Simulation summary

crystal, symmetry, case, method, theoretical energy gap [eV], experiment
wurtzite AlSb, P63mc, +1.5% biaxial strain in the (0001) plane, GW (G0W0@LDA), 1.08, "unstrained AlSb (zincblende, F-43m): band gap 1.58 eV (300 K)"